When the Al–Ga complex (Al(Si)–Ga(Si)) in Si (charge -1, spin 1/2, about C3v symmetry, nucleus: Si with 4 Si at 2.35 to 2.36 Å, 5.83 Å from the atom with the most spin, mean of 3 alike) is calculated with r²SCAN on HSE06 geometries, the Voronoi spin population of the atom is 0.014 electrons.